Computed values

Within r2SCAN meta-GGA, an O atom (bonded to 1 In, 1 Ga and 2 Zn; 3.48 Å from the defect) at interstitial H (charge +1; as a hydroxyl; nearest metals Ga at 2.5 Å, Ga at 2.6 Å, Zn at 2.6 Å, In at 2.7 Å and Ga at 2.9 Å) in reduced-density amorphous InGaZnO₄ (ρ = 5.24 g cm⁻³) (remark: such values missed their lab check; a learned potential made the glass; the sign means little, as η is near 1) is found to have a NQCC C_Q for ¹⁷O of 3.21 MHz and an EFG tensor asymmetry of 0.90.

Within LAK on r2SCAN geometries, an O atom (bonded to 1 In, 1 Ga and 2 Zn; 3.53 Å from the defect) at interstitial H (charge -1; as a hydroxyl; nearest metals Zn at 2.5 Å, Zn at 2.6 Å, In at 2.6 Å, In at 2.8 Å and Ga at 2.8 Å) in amorphous multicomponent oxide with In, Ga and Zn cations in a mole ratio of 2:1:1 (remark: such values missed their lab check; a learned potential made the glass; metals trap two of the electrons, and in HSE06 such forms are almost never as stable as charge +1; includes a lasting rearrangement of the glass) is found to have a NQCC C_Q for ¹⁷O of 4.11 MHz.

Within LAK on r2SCAN geometries, an O atom (bonded to 2 In and 2 Zn; 2.80 Å from the defect) at an O vacancy (charge 0; the missing O was bonded to 1 In, 1 Ga and 1 Zn; nearest metals In at 1.4 Å, Zn at 1.9 Å, Zn at 2.7 Å, Ga at 3.1 Å and In at 3.4 Å) in amorphous multicomponent oxide with In, Ga and Zn cations in a mole ratio of 4:2:3 (remark: such values missed their lab check; a learned potential made the glass) is found to have a NQCC C_Q for ¹⁷O of 2.17 MHz.

An O atom (bonded to 1 In, 2 Ga and 1 Zn; to 1 In and 2 Ga without the defect; 2.27 Å from the defect) at an O vacancy (charge +2; the missing O was bonded to 1 In, 1 Ga and 1 Zn; nearest metals Zn at 2.4 Å, In at 2.5 Å, Ga at 2.8 Å, Zn at 3.1 Å and Zn at 3.3 Å) in amorphous multicomponent oxide with In, Ga and Zn cations in a mole ratio of 1:3:2 was studied in LAK on r2SCAN geometries (remark: such values missed their lab check; a learned potential made the glass), where its NQCC C_Q for ¹⁷O equals -2.44 MHz.

An O atom (bonded to 3 In; 2.53 Å from the defect) at an O vacancy holding two H (charge +2; as one H on metal and a hydroxyl; the missing O was bonded to 3 In; nearest metals In at 1.8 Å, In at 2.3 Å, In at 2.3 Å, In at 3.2 Å and In at 3.6 Å) in amorphous multicomponent oxide with In, Ga and Zn cations in a mole ratio of 10:1:1 was studied in r2SCAN meta-GGA (remark: such values missed their lab check; a learned potential made the glass), where its NQCC C_Q for ¹⁷O equals 3.31 MHz and its EFG tensor asymmetry equals 0.89.

An O atom (bonded to 2 In, 1 Ga and 1 Zn; 3.04 Å from the defect) at interstitial H (charge -1; as H on metal; nearest metals Zn at 1.6 Å, Ga at 1.8 Å, In at 3.0 Å, Zn at 3.5 Å and In at 3.5 Å) in amorphous multicomponent oxide with In, Ga and Zn cations in a mole ratio of 2:1:2 was studied in LAK on r2SCAN geometries (remark: such values missed their lab check; a learned potential made the glass; usually not the lowest form at this charge; includes a lasting rearrangement of the glass), where its NQCC C_Q for ¹⁷O equals 3.11 MHz.

An O atom (bonded to 3 In at 2.10 to 2.12 Å) in amorphous In-Ga oxide (In:Ga = 2:1) (defect-free, quenched sample 1) was studied in r2SCAN with semicore states (remark: such values missed their lab check; a learned potential made the glass), where its NQCC C_Q for ¹⁷O equals 4.33 MHz.

Within HSE06 on r2SCAN geometries, an O atom (bonded to 1 In and 2 Ga; 3.13 Å from the defect) at interstitial H (charge +1; as a hydroxyl; nearest metals Ga at 2.3 Å, Ga at 2.4 Å, Ga at 2.5 Å, In at 3.1 Å and In at 3.2 Å) in amorphous In-Ga oxide (In:Ga = 1:5) (remark: such values missed their lab check; a learned potential made the glass) is found to have a NQCC C_Q for ¹⁷O of 6.00 MHz.

Within HSE06 on r2SCAN geometries, an O atom (bonded to 3 In and 1 Zn at 1.90 to 2.29 Å) in amorphous multicomponent oxide with In, Ga and Zn cations in a mole ratio of 5:1:3 (pristine structure from quench run 2) (remark: such values missed their lab check; a learned potential made the glass; the sign means little, as η is near 1) is found to have a NQCC C_Q for ¹⁷O of 2.30 MHz.

Within r2SCAN with semicore states, an O atom (bonded to 4 In at 2.08 to 2.25 Å) in glassy In₂O₃ (pristine structure from quench run 1) (remark: such values missed their lab check; a learned potential made the glass; the sign means little, as η is near 1) is found to have a NQCC C_Q for ¹⁷O of 1.27 MHz.

Within LAK on r2SCAN geometries, an O atom (bonded to 1 In and 2 Ga; to 2 In and 2 Ga without the defect; 1.44 Å from the defect) at interstitial H (charge +1; as a hydroxyl; nearest metals Ga at 2.5 Å, Ga at 2.5 Å, In at 2.6 Å, Ga at 2.7 Å and In at 3.1 Å) in amorphous multicomponent oxide with In, Ga and Zn cations in a mole ratio of 2:2:1 (remark: such values missed their lab check; a learned potential made the glass) is found to have a NQCC C_Q for ¹⁷O of 2.04 MHz.

Within r2SCAN with semicore states, an O atom (bonded to 2 Ga and 1 Zn at 1.89 to 1.92 Å) in amorphous Ga-Zn mixed oxide with a molar Ga-to-Zn ratio of 1:2 (pristine structure from quench run 1) (remark: such values missed their lab check; a learned potential made the glass) is found to have a NQCC C_Q for ¹⁷O of -3.31 MHz.

An O atom (bonded to 2 In and 2 Zn; 3.17 Å from the defect) at an O vacancy (charge 0; the missing O was bonded to 2 In and 2 Zn; nearest metals Zn at 1.7 Å, In at 1.8 Å, In at 2.5 Å, Zn at 2.6 Å and Zn at 3.5 Å) in amorphous multicomponent oxide with In, Ga and Zn cations in a mole ratio of 1:1:2 was studied in HSE06 on r2SCAN geometries (remark: such values missed their lab check; a learned potential made the glass; the sign means little, as η is near 1), where its NQCC C_Q for ¹⁷O equals -1.03 MHz.

Within HSE06 on r2SCAN geometries, an O atom (bonded to 4 Zn; 3.22 Å from the defect) at an O vacancy (charge 0; the missing O was bonded to 1 In, 1 Ga and 2 Zn; nearest metals Ga at 1.6 Å, Zn at 1.7 Å, In at 2.4 Å, Zn at 2.6 Å and Zn at 3.3 Å) in amorphous multicomponent oxide with In, Ga and Zn cations in a mole ratio of 1:1:4 (remark: such values missed their lab check; a learned potential made the glass) is found to have a NQCC C_Q for ¹⁷O of -2.71 MHz.

Within r2SCAN meta-GGA, an O atom (bonded to 1 In and 2 Ga; 2.67 Å from the defect) at an O vacancy holding one H (charge -1; as H on metal; the missing O was bonded to 1 In and 2 Ga; nearest metals Ga at 1.9 Å, Ga at 2.1 Å, In at 2.2 Å, In at 3.5 Å and Ga at 3.7 Å) in amorphous In-Ga mixed oxide with a molar In-to-Ga ratio of 1:1 (remark: such values missed their lab check; a learned potential made the glass; metals trap two of the electrons, and in HSE06 such forms are almost never as stable as charge +1) is found to have a NQCC C_Q for ¹⁷O of 4.42 MHz and an EFG tensor asymmetry of 0.37.

An O atom (bonded to 4 Zn; 3.16 Å from the defect) at an O vacancy (charge 0; the missing O was bonded to 1 Ga and 3 Zn; nearest metals Ga at 1.6 Å, Zn at 1.6 Å, Zn at 1.9 Å, Zn at 2.5 Å and Zn at 3.3 Å) in amorphous multicomponent oxide with In, Ga and Zn cations in a mole ratio of 1:3:6 was studied in LAK on r2SCAN geometries (remark: such values missed their lab check; a learned potential made the glass), where its NQCC C_Q for ¹⁷O equals 2.21 MHz.